Calculations on Au on Ga's site in GaAl3P4 (P-43m) (an ordered alloy) with DD-RSH-CAM yield an emission FWHM at 300 K for hole capture in charge state -2 of 0.26 eV.

With r2SCAN-D4//ωB97X-D3(BJ), we obtain for the gas-phase abstraction Ta(CH3)3Cl2 + CF3 → Ta(CH2)(CH3)2Cl2 + CHF3 (remark: the same calculation in ωB97M-V missed its lab check on activation energies) an enthalpy of the doublet transition state relative to the separated reactants at 298 K of 11.7 kJ/mol.

With harmonic transition-state theory on optB88-vdW//rev-vdW-DF2, we obtain for the reaction Ru(CH2CHCHCH2)(PhEt)* + O* → Ru(CH2CHCHCH2)* + cyclo[C(CH2CH3)CH(O)CHCHCHCH]* on Ru(10-15) precovered with 5.9 O per nm² (1.69 nm² cell, PhEt: ethylbenzene) (remark: the same calculation in rev-vdW-DF2 missed its lab check on clean surfaces' barriers; the layer rearranges into a higher form than its reference, and a lower one may exist; the search may have missed a lower arrangement of the layer; only an estimate, as no saddle converged; may be too fast, as any rise to the separated fragments isn't counted) a log10 of the forward reaction rate per site in s⁻¹ at unit coverages and 200 °C of -1.2, a log10 of the forward reaction rate per site in s⁻¹ at unit coverages and 300 °C of 1.2 and a log10 of the forward reaction rate per site in s⁻¹ at unit coverages and 400 °C of 3.0.

Calculations on substitutional S on a top-layer Si site of the Mo/Si-terminated tetragonal MoSi2(110) surface (optimized geometry has S off its nominal site) with rev-vdW-DF2 yield a Δz of S from the topmost clean-surface atoms (positive outward) of 1.17 Å, a S displacement from the ideal lattice site of 1.67 Å, a distance between S and the closest Si atom of 2.13 Å, a distance between S and the closest Mo atom of 2.55 Å, a QTAIM charge of S of -1.06 e and a maximum host-atom displacement Δr_max of 0.28 Å.

Calculations on a C atom (in C5HF6O2, which has no bond to the surface; bonded to 3 F and C; one of 2 alike) of reacted hexafluoroacetylacetone (enol) (split into C5HF6O2 (with no bond to the surface) and H (on N)) on NH2-terminated GaN(0001) with NH3 replacing NH2 on one in four of the top Ga atoms (surface concentration Γ = 0.95 nm⁻²) with r2SCAN ΔSCF on r2SCAN+rVV10 geometries (remark: not checked against measurements; the slab has an unscreened polarization field; other products may be lower) yield a C 1s binding energy shift referenced to gas-phase 1,1,1,5,5,5-hexafluoro-2,4-pentanedione (C bonded to 3 F and C), mean over 2 such atoms of -2.90 eV, an initial-state part of the C 1s shift (relative to C bonded to 3 F and C in gaseous Hhfac, a mean over 2 such atoms) of -1.81 eV and a final-state (screening) part of the C 1s shift (relative to C bonded to 3 F and C in gaseous Hhfac, a mean over 2 such atoms) of -1.09 eV.

Calculations on a C atom (bonded to H and 2 C, and to C of the surface) of intact adsorbed aniline on bare (11-20) face of 4H-SiC (surface concentration Γ = 0.93 nm⁻²) with PBEsol ΔSCF on r2SCAN+rVV10 geometries yield a C 1s core ionization energy (relative to the vacuum level of the surface with no adsorbate, calibrated using one experimental peak) of 290.82 eV and a C 1s binding energy shift relative to the substrate peak of 2.72 eV.

Calculations on the band of the antisymmetric Mo-F stretch of F bonded to Mo (3 modes per cell) at the reacting site before the step O-MoF5* + H2O → O-MoF4(OH)* + HF (earlier: MoF6 binds at O-H and loses F as HF) on hydroxylated (0001) surface of α-Al2O3 at a bridging OH coverage of 15.3 nm⁻² (1.4 nm² supercell) with r2SCAN+rVV10 yield a mean bond distance of the stretching bonds of 1.883 Å and a Cartesian interatomic force constant along the bond of 18.6 eV/Å².

Calculations on a Ga atom (bonded to 4 O at 1.81 to 1.90 Å) in non-crystalline In-Ga oxide of metal composition In:Ga = 1:5 (no defects, quench #4) with HSE06 on r2SCAN geometries (remark: such values missed their lab check; a learned potential made the glass) yield a ⁷¹Ga quadrupole coupling constant (C_Q) of 17.4 MHz.